Q: What does transition-state theory on r2SCAN+rVV10 give for the reaction O-H* + HfCl4 → O-HfCl3* + HCl at a full inhibitor layer of butanoic acid (bound by nPrCOOH + OH* → C4H7O2* + H2O; 3.4 per nm²), less one molecule per cell, on amorphous SiO$_{2}$ with 4.1×10¹⁴ OH/cm² (1.45 nm² periodic slab, gas held at 10 Pa) (remark: not checked against measurements; an unconfirmed saddle; one patch of a glass that a learned potential made; the separated products may be too high; the slab has a lower form; with estimated vibrations)?
A: The log10 of the net rate per site in s⁻¹ at 150 °C, ignoring competing reactions is 1.2, the log10 of the net rate per site in s⁻¹ at 250 °C, ignoring competing reactions is 3.8 and the log10 of the net rate per site in s⁻¹ at 350 °C, ignoring competing reactions is 4.1.